NaPaSb2 in R-3m, elements: metals / r2SCAN+rVV10 / minimum swap energy ΔE_swap over pairs of unlike atoms 1.38 eV
half-Heusler DyPdSb, elements: metals / r2SCAN (remark: another defect is cheaper) / minimum swap energy ΔE_swap over pairs of unlike atoms 6.85 eV
B20 RuGe in P213, elements: metals / r2SCAN / minimum swap energy ΔE_swap over pairs of unlike atoms 2.65 eV
MgMoN2 in P-6m2, elements: metals / r2SCAN / minimum swap energy ΔE_swap over pairs of unlike atoms 4.89 eV
Heusler Co2MnGe, elements: metals / r2SCAN / minimum swap energy ΔE_swap over pairs of unlike atoms 1.04 eV
antiperovskite CoNi3N, elements: metals / r2SCAN / minimum swap energy ΔE_swap over pairs of unlike atoms -0.05 eV
LaRu2Ge2 in I4/mmm, elements: metals / r2SCAN / minimum swap energy ΔE_swap over pairs of unlike atoms 3.48 eV
DyRh2Ge2 in I4/mmm / r2SCAN / minimum swap energy ΔE_swap over pairs of unlike atoms 2.67 eV
Mn2Fe3O2 in I4/mmm, elements: metals / r2SCAN / minimum swap energy ΔE_swap over pairs of unlike atoms 0.55 eV
ZrAuIn in F-43m, elements: metals / r2SCAN / minimum swap energy ΔE_swap over pairs of unlike atoms 2.38 eV
BaAg2SiSe4 in I222, elements: metals / r2SCAN+rVV10 / minimum swap energy ΔE_swap over pairs of unlike atoms 1.23 eV
NaNbTe2 in P6_3/mmc, elements: metals / r2SCAN+rVV10 (remark: another defect is cheaper) / minimum swap energy ΔE_swap over pairs of unlike atoms 4.04 eV